Formula & Case & Theory & Remark & Result \\
\hline
(101) surface of α-cristobalite SiO₂ with 4.9 Q³ silanols/nm² & band of the Zn-O stretch of OH bonded to Zn (mixed with the Zn-O stretch of O bonded to Si and Zn; motion of the slab's own bonds; one mode per cell) at the reacting site before the step Zn-O-H* + Hf(NMe2)4 → Zn-O-Hf(NMe2)3* + HNMe2 (earlier: ZnMe2 binds at O-H and loses Me as CH4, then H2O replaces the grafted group's Me with OH, releasing CH4), A_cell = 1.6 nm² & rev-vdW-DF2 & such values missed their lab check in r2SCAN+rVV10; less sure, as it couples to atoms that were held & ω_harm 649 cm⁻¹ \\
clean (001) face of HfO₂ in the monoclinic phase & surface Hf atom (bonded to 4 O and 2 H; 0.8 Å below the adsorbate-free surface's top heavy atom) beside reacted SiHMe3 (split into C3H9Si (on Hf and O) and H (on Hf)), adsorbed at an areal density of 0.95/nm² & r2SCAN ΔSCF on r2SCAN+rVV10 geometries & its lab check passed, but had no case like this; the surface is metastable, as it has a lower form; its calibration, in a metal, may not carry over; other products may be lower; less sure for a transition metal in a compound & Hf 4f7/2 BE (vs. E_vac of the adsorbate-free surface, one-point calibration to experiment) 22.09 eV \\